With r2SCAN+rVV10, we obtain for amorphous Zn49Sn29Al12Ga10 oxide (remark: a learned potential made the glass; this method failed its lab check; its conductivities tend to be low) a κ at 300 K in the Allen-Feldman model of 0.777 W/m·K and a thermal diffusivity α at 300 K of 0.300 mm²/s. With r2SCAN+rVV10, we obtain for TaTiOx glass (Ta:Ti = 50:50) (remark: a learned potential made the glass) an electronic dielectric constant of 4.94 and a static relative permittivity of 25.0. With r2SCAN+rVV10, we obtain for zinc tin oxide glass (Zn₀.₆₄Sn₀.₃₆O₁.₃₆) (remark: a learned potential made the glass) a density of 6.175 g cm⁻³, a Young's modulus of 107.243 GPa, an average cation coordination of 4.900, a mean bond length of 2.029 Å and a formation energy of -1.655 eV per atom. Calculations on HfZrTiAlOx glass (Hf:Zr:Ti:Al = 30:25:23:22) with r2SCAN+rVV10 (remark: a learned potential made the glass) yield a specific heat capacity in the harmonic approximation at 100 K of 0.158 J/g·K, a specific heat capacity in the harmonic approximation at 150 K of 0.250 J/g·K, a specific heat capacity in the harmonic approximation at 200 K of 0.326 J/g·K, a specific heat capacity in the harmonic approximation at 250 K of 0.384 J/g·K, a specific heat capacity in the harmonic approximation at 300 K of 0.427 J/g·K and a specific heat capacity in the harmonic approximation at 400 K of 0.483 J/g·K. Calculations on zinc indium oxide glass (Zn₀.₅₃In₀.₄₇O₁.₂₃₅) with r2SCAN+rVV10 (remark: a learned potential made the glass) yield a specific heat capacity in the harmonic approximation at 500 K of 0.472 J/g·K and a specific heat capacity in the harmonic approximation at 600 K of 0.484 J/g·K. Calculations on non-crystalline Fe–Nb–Ta (90 at.% Fe, 5 at.% Nb and 5 at.% Ta) with r2SCAN (remark: a learned potential made the glass) yield a density of 8.414 g cm⁻³, an average CN of 12.66, a mean bond length of 2.624 Å and a formation energy of 0.138 eV per atom. With r2SCAN+rVV10, we obtain for Ge–Sb–Se glass (31 at.% Ge, 33 at.% Sb and 36 at.% Se) (remark: a learned potential made the glass; this method failed its lab check; its conductivities tend to be low) a κ at 300 K in the Allen-Feldman model of 0.169 W/m·K and a thermal diffusivity α at 300 K of 0.121 mm²/s. With r2SCAN+rVV10, we obtain for tin zinc oxide glass (Sn₀.₅Zn₀.₅O₁.₅) (remark: a learned potential made the glass) a density of 6.258 g cm⁻³, a Young's modulus of 121.635 GPa, an average cation coordination of 5.192, a mean bond length of 2.044 Å and a formation energy of -1.695 eV per atom. With r2SCAN, we obtain for InSnAlOx glass (In:Sn:Al = 59:31:10) (remark: a learned potential made the glass) a static relative permittivity of 15.304. With r2SCAN+rVV10, we obtain for amorphous Si37Al33La30 oxide (remark: a learned potential made the glass) an electronic dielectric constant of 2.99 and a static relative permittivity of 11.2. With r2SCAN, we obtain for non-crystalline W–Zr–Ta (60 at.% W, 26 at.% Zr and 14 at.% Ta) (remark: a learned potential made the glass; this method failed its lab check) a total thermal conductivity κ_tot at 100 K of 2.07 W/m·K, a total thermal conductivity κ_tot at 150 K of 2.94 W/m·K, a total thermal conductivity κ_tot at 200 K of 3.77 W/m·K, a total thermal conductivity κ_tot at 250 K of 4.60 W/m·K, a total thermal conductivity κ_tot at 400 K of 7.10 W/m·K and a total thermal conductivity κ_tot at 500 K of 8.80 W/m·K. With r2SCAN+rVV10, we obtain for YAlHfOx glass (Y:Al:Hf = 72:15:13) (remark: a learned potential made the glass) a specific heat capacity in the harmonic approximation at 500 K of 0.498 J/g·K and a specific heat capacity in the harmonic approximation at 600 K of 0.513 J/g·K.